Within r²SCAN+rVV10, the reaction GeH3* + H* → GeH2* + H2(g) (elimination from an adsorbed fragment; the group's H leaves with the other site's H) at neighbouring atoms of two dimers in one row (Ge-GeH3 and Ge-H) on 2×1-reconstructed Si(001), otherwise H-terminated (slab model with a 2.36 nm² lateral cell) is found to have an E_ZPE(TS) − E_ZPE(initial state) of -0.12 eV and a difference in zero-point energy between the separated products and the reactant state (products minus reactant) of -0.14 eV.
The etch step (*Si)(*SiH)2SiH + H2O(g) → (*Si)(*SiH)SiH(OH) + *SiH2 (H2O breaking the Si-Si chain bond) on Si(110), with one H on each top Si atom (1.25 nm² cell) was studied in r²SCAN+rVV10, where its ZPE(TS) − ZPE(adsorbed reactant) equals -0.07 eV, its ZPE correction to the transition-state energy relative to the separated reactants equals -0.04 eV, its zero-point vibrational energy (ZPVE) correction to the pre-reaction adsorption energy equals 0.03 eV and its ΔE_ZPE for forming the product from the separated reactants equals 0.02 eV.
Within r²SCAN+rVV10, the reaction O-H* + SiMe3(OMe) + MeNH2 → O-SiMe3* + MeOH + MeNH2 (first ligand exchange) on low-cristobalite SiO₂(101) with 4.9 single silanol groups per square nanometre (slab model with a 1.63 nm² lateral cell) (remark: the saddle may be that of another motion) is found to have a zero-point correction to E_a from the adsorbed state of -0.01 eV and a zero-point energy correction to the transition-state energy relative to the separated reactants of 0.03 eV.
Within r²SCAN+rVV10, the reaction N2H4(g) → N2H3* + H* (dissociative adsorption; N2H3 goes to the Ga rest atom and H to the Ga adatom) at an adatom and the nearest rest atom (bare Ga and bare Ga) on clean GaN(0001)-2×2 with Ga adatoms (1.05 nm² cell) is found to have a zero-point correction to E_a from the adsorbed state of -0.22 eV, a zero-point energy correction to the transition-state energy relative to the separated reactants of -0.14 eV, a zero-point vibrational energy (ZPVE) correction to the adsorption energy of the reactant before it reacts of 0.09 eV and a difference in zero-point energy between the product and the separated reactants (product minus reactants) of -0.10 eV.